Computed values

r2SCAN+rVV10 predicts that C9H13ClCuN2O3 (space group P21) has a mean Bader basin volume V_Bader of N of 12.4 Å3, a mean Bader basin volume V_Bader of H of 5.1 Å3, a mean Bader basin volume V_Bader of Cu of 11.4 Å3, a mean Bader basin volume V_Bader of C of 9.1 Å3, a mean Bader basin volume V_Bader of O of 16.0 Å3 and a mean Bader basin volume V_Bader of Cl of 31.9 Å3.
r2SCAN predicts that BiPtMg2 (space group P4/mmm, no. 123) has a mean Bader basin volume V_Bader of Mg of 6.5 Å3, a mean Bader basin volume V_Bader of Pt of 33.5 Å3 and a mean Bader basin volume V_Bader of Bi of 37.5 Å3.
r2SCAN gives YNi2Ga2 (space group I4/mmm) a mean Bader basin volume V_Bader of Y of 15.5 Å3, a mean Bader basin volume V_Bader of Ni of 15.3 Å3 and a mean Bader basin volume V_Bader of Ga of 17.2 Å3.
r2SCAN+rVV10 predicts that Ba3PI2 (space group C2/m) has a mean Bader basin volume V_Bader of Ba of 30.6 Å3, a mean Bader basin volume V_Bader of P of 44.4 Å3 and a mean Bader basin volume V_Bader of I of 52.0 Å3.
r2SCAN+rVV10 predicts that BiSn2Ga (space group P4/mmm, no. 123) has a mean Bader basin volume V_Bader of Ga of 21.9 Å3, a mean Bader basin volume V_Bader of Sn of 26.8 Å3 and a mean Bader basin volume V_Bader of Bi of 29.8 Å3.
r2SCAN gives Al4Ta2La (space group I4/mmm, no. 139) a mean Bader basin volume V_Bader of La of 21.4 Å3, a mean Bader basin volume V_Bader of Ta of 21.1 Å3 and a mean Bader basin volume V_Bader of Al of 17.9 Å3.
r2SCAN gives Hf6Zn6O (space group Fd-3m) a mean Bader basin volume V_Bader of Hf of 17.1 Å3, a mean Bader basin volume V_Bader of Zn of 16.0 Å3 and a mean Bader basin volume V_Bader of O of 10.6 Å3.
r2SCAN gives Na2S2O3 (space group P21/c) a mean Bader basin volume V_Bader of Na of 9.0 Å3, a mean Bader basin volume V_Bader of S of 19.6 Å3 and a mean Bader basin volume V_Bader of O of 17.2 Å3.
r2SCAN gives Sc4AsSe2 (space group Cmcm, no. 63) a mean Bader basin volume V_Bader of Sc of 13.6 Å3, a mean Bader basin volume V_Bader of As of 34.1 Å3 and a mean Bader basin volume V_Bader of Se of 29.1 Å3.
r2SCAN+U gives Mo2O2(PO4)(P2O7) (space group Cc) a mean Bader basin volume V_Bader of Mo of 9.3 Å3, a mean Bader basin volume V_Bader of P of 2.8 Å3 and a mean Bader basin volume V_Bader of O of 16.2 Å3.
r2SCAN gives Co3Zr2Sc2 (space group I2_13, no. 199) a mean Bader basin volume V_Bader of Sc of 12.3 Å3, a mean Bader basin volume V_Bader of Zr of 15.5 Å3 and a mean Bader basin volume V_Bader of Co of 21.6 Å3.
r2SCAN+U predicts that Eu3Mn2AmO8 (space group Amm2) has a mean Bader basin volume V_Bader of Eu of 16.2 Å3, a mean Bader basin volume V_Bader of Mn of 7.3 Å3, a mean Bader basin volume V_Bader of Am of 17.9 Å3 and a mean Bader basin volume V_Bader of O of 12.6 Å3.
r2SCAN+rVV10 predicts that SnK2S2 (space group P2_1/c, no. 14) has a mean Bader basin volume V_Bader of K of 22.7 Å3, a mean Bader basin volume V_Bader of Sn of 31.4 Å3 and a mean Bader basin volume V_Bader of S of 37.1 Å3.
r2SCAN+rVV10 gives Pb5Ca3Br16 (space group Cm, no. 8) a mean Bader basin volume V_Bader of Ca of 13.8 Å3, a mean Bader basin volume V_Bader of Pb of 25.3 Å3 and a mean Bader basin volume V_Bader of Br of 41.5 Å3.
r2SCAN gives GaIr4La (space group P6/mmm, no. 191) a mean Bader basin volume V_Bader of La of 19.7 Å3, a mean Bader basin volume V_Bader of Ir of 18.7 Å3 and a mean Bader basin volume V_Bader of Ga of 11.9 Å3.
r2SCAN predicts that MgSc2C (space group R-3m, no. 166) has a mean Bader basin volume V_Bader of Sc of 12.9 Å3, a mean Bader basin volume V_Bader of Mg of 32.8 Å3 and a mean Bader basin volume V_Bader of C of 18.5 Å3.